Calculated properties

Formula; Space group; Case; Method; Result
NbRuPtCu; Pmmm; 99Ru Mössbauer spectrum; r2SCAN; "isomer shift against Ru metal (Ru) -0.22 mm/s; quadrupole coupling (Ru) -0.51 mm/s; field gradient Vzz (Ru) -6.64 ×10²¹ V/m²; field gradient's asymmetry (Ru) 0.75"
B2CoRuY; I-4m2; Ru-99 Moessbauer spectrometry; r2SCAN; "isomer shift against Ru metal (Ru) 0.08 mm/s; quadrupole coupling (Ru) 1.03 mm/s; field gradient Vzz (Ru) 13.3 ×10²¹ V/m²; field gradient's asymmetry (Ru) 0.00"
CaO6RuV; P-31c; Ru-99 Moessbauer spectrometry; r2SCAN; "isomer shift against Ru metal (Ru) 0.06 mm/s; quadrupole coupling (Ru) 0.11 mm/s; field gradient Vzz (Ru) 1.46 ×10²¹ V/m²; field gradient's asymmetry (Ru) 0.16"
Ir6NiRu2; C2/m; Ru-99 Moessbauer spectrometry; r2SCAN; "isomer shift against Ru metal (Ru) -0.15 mm/s; quadrupole coupling (Ru) -0.14 mm/s; field gradient Vzz (Ru) -1.76 ×10²¹ V/m²; field gradient's asymmetry (Ru) 0.00"
RuTiZn; I4mm; Ru-99 Moessbauer spectrometry; r2SCAN; "isomer shift against Ru metal (Ru) -0.19 mm/s; quadrupole coupling (Ru) -1.09 mm/s; field gradient Vzz (Ru) -14.1 ×10²¹ V/m²; field gradient's asymmetry (Ru) 0.00"
Ru2Si; I4/mmm; Ru-99 Moessbauer spectrometry; r2SCAN; "isomer shift against Ru metal (Ru) -0.31 mm/s; quadrupole coupling (Ru) 0.26 mm/s; field gradient Vzz (Ru) 3.32 ×10²¹ V/m²; field gradient's asymmetry (Ru) 0.00"
Al2PdRu; Fm-3m; Ru-99 Moessbauer spectrometry; r2SCAN; "isomer shift against Ru metal (Ru) -0.50 mm/s; quadrupole coupling (Ru) 0.00 mm/s"
Nb2RuZn3; P6_3/mmc; Ru-99 Moessbauer spectrometry; r2SCAN; "isomer shift against Ru metal (Ru) -0.09 mm/s; quadrupole coupling (Ru) 0.22 mm/s; field gradient Vzz (Ru) 2.82 ×10²¹ V/m²; field gradient's asymmetry (Ru) 0.00"